Calculations on an interface-adjacent O vacancy in the SiO2/4H-SiC(1-100) heterostructure (z = 1.3 Å into a-SiO2 (z = 0 at interface 1), bonding neighbors: 2 Si) with HSE (remark: one site in one model) yield a net spin moment (charge state 0) of 0.00 μB and a shortest distance across the vacancy, Si-Si (charge state 0) of 2.38 Å.